First-principles data

mBEEF predicts that Br2Cl3In3Na2 (Cm) (remark: doubtful: it includes the strain energy of another functional's geometry) has a Na2In3Br5–Na2In3Cl5 mixing energy (C2/m endmembers as reference) of -0.916 meV atom⁻¹.
PET-MAD-S 1.6 (machine-learned potential) predicts that Sc4NS3 (Cmmm) has an atomic volume of 16 Å³/atom.
DFT-LDA gives Na2AgTlBr3Cl3 (P1) a computed Eg of 0.4 eV.
HSE06 hybrid DFT gives ZrPd3Au2 (Cmmm) (+2% biaxial strain in the (001) plane, other dimensions held) (remark: without LO-TO splitting) a maximum zone-center phonon frequency (no LO-TO splitting) of 179 cm^-1.
In experiments on unstrained Y2O3 (cubic, Ia-3), the band gap is 5.6 eV. HSE06 hybrid DFT gives monoclinic yttrium oxide (C2/m) (under +1.12% shear between [100] and [010]) a computed Eg of 5.6 eV.
TASK gives BeS2Zn (P3m1) a me* of 0.46 m_e.
EAM (force field) predicts that AlCu2Ni2 (I4/mmm) (biaxially strained by -2% in the (001) plane) has a minimum optical phonon frequency ω_min at the Γ point (imaginary modes negative) of 132.2 cm^-1.
r²SCAN+rVV10 predicts that Ga3AlP2Sb2 (Cmm2) (remark: doubtful) has a me* of 0.17 m_e.